Computed values

compound & case & functional & remark & mean effective coordination number of Si & mean bond length of Si [Å] & mean Bader charge of Si [e] & mean change in the bond vectors far from the dopants [Å] \\
\hline
freestanding (1̄11)-oriented monoclinic HfO₂ (P21/c) thin film with a thickness of 6 cation layers & 2×1 cell, bare, doped with 1 Si for Hf per 87 Å² cell, dopants in the middle layers & r2SCAN+rVV10 & not checked against measurements & 3.9 & 1.680 & 3.18 & 0.04 \\